First-principles data

HSE06+BSE gives FrLaS2 (P63/mmc) (on the lattice of FrLuS2) a refractive index n at 589 nm with electron-hole interaction of 2.558.
MACE-MPA-0 (machine-learned potential) predicts that EuSrSb2As2 (No. 6) has a softest optical mode frequency at q = 0 (negative if unstable) of 44.69 cm-1.
PET-MAD-S 1.6 (machine-learned potential) predicts that Y4Au3Zn (P4/mmm) (remark: without LO-TO splitting) has a top zone-centre optical mode of 172 cm-1.
PBEsol predicts that Mo2TaNbC4 (No. 25) has a cell volume per atom of 10.6 Å^3/atom.
HSE06 gives Ag2TiInO4 (C2/m) (remark: not the ground state) a magnetic moment of 0.00 Bohr magnetons per atom.
GFN1-xTB (tight binding) predicts that BeCu2I4 (I-42m) has a cell volume per atom of 30.5 Å^3/atom.
r2SCAN gives ZrTiZn10 (No. 12) a near-Fermi-level density of states (DOS, window half-width ≈ 0.4 eV) of 0.396 states/eV per atom, a highest phonon frequency at q = 0 for the cell used in the calculation of 253.8 cm-1 and an E_mix (ref. TiZn5 and ZrZn5, both Cmmm) of 6.715 meV atom⁻¹.
CAM-B3LYP+SOC predicts that zinc orthosilicate phase II has a theoretical electronic band gap of 7.94 eV. When Zn2SiO4 (willemite, R-3) is measured, the band gap is 5.4 eV.
PET-OMat-S (machine-learned potential) gives MgY2Al7 (P-4m2) a C44 of 17.14 GPa, a Poisson's ratio (Hill) of 0.350, a longitudinal wave speed c_L in a polycrystal of 5.389 km/s, a speed of sound (shear waves, polycrystal) of 2.588 km/s and a θ_D from elastic constants of 316.2 K.
r2SCAN+SOC predicts that Pb3Si2C3 (No. 42) has a near-Fermi-level density of states (DOS, window half-width ≈ 0.2 eV) of 0.508 states/eV per atom.
HSE06 gives In2AlGaP3As (No. 8) (+1% equibiaxial strain in (010), other strain components zero) a theoretical direct band gap of 1.608 eV.
PET-OMat-S (machine-learned potential) predicts that In3AlP3As (Pmm2) (remark: without LO-TO splitting) has a top zone-centre optical mode of 379 cm-1.
DD-r2SCANH+SOC predicts that Cs3Ag2Cl2Br3 (No. 139) (ε_[110] = +2%, uniaxial) has a theoretical electronic band gap of 5.36 eV.
r2SCAN gives ZrMo2SiC4 (No. 156) (-0.5% (10-10) biaxial strain) a softest optical mode frequency at q = 0 (negative if unstable) of 85.37 cm-1.
PET-MAD-S 1.6 (machine-learned potential) gives Ba2YAg5S6 (No. 12) a cell volume per atom of 23.3 Å^3/atom.
BLYP predicts that Hf4CO (P2/m) has a theoretical electronic band gap of 0.00 eV.